Task: estimate the r²SCAN result for an O atom (bonded to 2 In and 2 Zn; 3.13 Å from the defect) at interstitial H (charge -1; as H on metal; nearest metals Zn at 1.7 Å, In at 1.9 Å, In at 2.3 Å, In at 3.1 Å and In at 3.4 Å) in amorphous indium-zinc oxide (5:1 In:Zn) (remark: not checked against measurements; a learned potential made the glass; usually not the lowest form at this charge; without the cell's charged background, about 0.2 eV higher per unit of positive charge; with the core hole its sign may differ).
Answer: initial-state O 1s binding-energy shift (relative to its element's mean in the defect-free film) -0.31 eV and initial-state O 1s binding-energy shift (relative to the same atom without the defect) -0.04 eV

Q: What does LAK on r2SCAN geometries give for an O atom (bonded to 1 In and 3 Zn; 3.51 Å from the defect) at an O vacancy holding one H (charge -1; as H on metal; the missing O was bonded to 1 In and 3 Zn; nearest metals Zn at 1.9 Å, Zn at 2.0 Å, Zn at 2.1 Å, In at 2.2 Å and Zn at 3.1 Å) in amorphous indium-zinc oxide (1:3 In:Zn) (remark: such values missed their lab check; a learned potential made the glass; it may ionize in a larger cell; metals trap two of the electrons, and in HSE06 such forms are almost never as stable as charge +1)?
A: The quadrupole coupling C_Q of ¹⁷O is -1.68 MHz.

Task: estimate the r2SCAN+rVV10 on rescaled r2SCAN geometries result for the Clᵢ defect in platinum dialuminide (space group Fm3̄m) (Cl takes a site of Pt and pushes that atom out, under 1 bar each of HCl and H2, if no compound forms) (remark: not checked against measurements; the lowest interstitial has a host atom off its site, which may take a high barrier to reach; in the undisturbed crystal it would dissolve less, bind to vacancies much more strongly and perhaps move faster).
Answer: log10 of the solubility in Cl atoms per host atom (100 °C) -20.1, log10 of the solubility in Cl atoms per host atom (400 °C) -12.9 and log10 of the solubility in Cl atoms per host atom (800 °C) -9.4

Task: estimate the HSE06 on r2SCAN geometries result for an O atom (bonded to 3 In; 2.80 Å from the defect) at an O vacancy (charge +2; the missing O was bonded to 3 In and 1 Ga; nearest metals Ga at 2.2 Å, In at 2.3 Å, In at 2.8 Å and Ga at 3.9 Å) in amorphous oxide with a metal composition of In:Ga:Zn = 10:1:1 (remark: such values missed their lab check; a learned potential made the glass; includes a lasting rearrangement of the glass; the sign means little, as η is near 1).
Answer: quadrupole coupling C_Q of ¹⁷O 2.60 MHz

Q: What does transition-state theory on HSE06-D3(BJ)//r2SCAN+rVV10 give for the reaction C(CH3)3* → H* + CH2C(CH3)2(g) (β-hydride elimination; the group's β H atom goes to a surface As atom that is bonded to its site) at two bonded surface atoms (Ga-C(CH3)3 and bare As) on otherwise clean GaAs(111)A-2×2 (1.66 nm² cell) (remark: not checked against measurements)?
A: The log10 of the rate constant of crossing the barrier in s⁻¹ (400 °C) is 0.5, the log10 of the rate constant of crossing the barrier in s⁻¹ (550 °C) is 2.8 and the log10 of the rate constant of crossing the barrier in s⁻¹ (700 °C) is 4.4.

Q: What does LDA on PBEsol geometries give for V randomly substituted for Ti in titanium disilicide (space group Fddd) (11.9 per 100 lattice sites, or 36% of the Ti sites)?
A: The density of states at the Fermi level is 0.24 states/(eV atom).

Q: What does HISS + transition-state theory with a kT/h prefactor give for a regular Si–Si linkage near the (001) Si/SiO₂ interface (model #2) (1.9 Å into the Si from interface 1, total charge 0, reaction: Si-Si + HF → Si-F + H-Si) (remark: one path at one site in one model; an end point may not be fully relaxed; not checked against measurements)?
A: The log10 of the zero-point-corrected reverse rate per second (at 125 °C) is -20.8 and the log10 of the zero-point-corrected reverse rate per second (at 400 °C) is -6.8.

Task: estimate the optB88-vdW//rev-vdW-DF2 result for Co(CH₂CHCH₂)(CO)₂ adsorbed on the Co/Si termination of CoSi₂(110) (remark: the same calculation in rev-vdW-DF2 missed its lab check).
Answer: formation energy (against Co(s), CH4(g), H2O(g) and H2(g)) 4.62 eV

Q: What does rev-vdW-DF2 give for NiCp2 adsorbed on Ni/Si-terminated NiSi(111) precovered with 3.9 I per nm² (1.54 nm² cell)?
A: The net Bader charge on the adsorbate is -0.93 e, the work function change on adsorption is -0.33 eV and the highest harmonic wavenumber of the adsorbate is 3156 cm-1.

Task: estimate the r2SCAN+rVV10 result for a shorted capacitor of wurtzite Zn0.67Mg0.33O (0001) between Al-ended NiAl(001) electrodes (8 cation planes thick, ordered alloy with zigzag chains of the rarer cation, CsCl-type NiAl strained to fit the film, single domain) (remark: the same calculation in HSE06 missed its lab check; an interface reacted; sensitive to the k-mesh; carriers spilled into the film in r2SCAN+rVV10, so barriers and fields reflect a pinned band edge, not the interface).
Answer: electron barrier (interface that the polarization points away from) -0.59 eV, electron barrier (interface that the polarization points toward) -0.15 eV, hole barrier (interface that the polarization points away from) 2.73 eV and hole barrier (interface that the polarization points toward) 2.29 eV

Task: estimate the DD-PBE0 on HSE06 geometries result for a Bi atom occupying an Al lattice site in sapphire (aluminum oxide) (charge -1, spin 1/2, about C3 symmetry, nucleus: O with 3 Al at 1.81 to 1.91 Å and 1 Bi at 2.14 Å, 2.14 Å from the atom with the most spin, mean of 3 alike).
Answer: isotropic ¹⁷O hyperfine coupling a 1.27 MHz, axial ¹⁷O hyperfine coupling b (A∥ = a + 2b) -3.73 MHz, quadrupole coupling eQVzz/h of ¹⁷O -2.32 MHz and net spin on the atom (in its Voronoi cell) 0.028 electrons

Q: What does HSE06 at r2SCAN's lattice give for a Na(Zn)-Ga(Zn) pair in zinc oxide (charge 0, C1 symmetry, local vibrational mode: the 2nd highest of 3 found about its light atoms, mostly of atoms other than the defect's Na) (remark: its lab check passed, but had no case like this; the defect has a further local mode, which wasn't calculated; may lie within the host's longitudinal optical band)?
A: The harmonic wavenumber is 609 cm-1.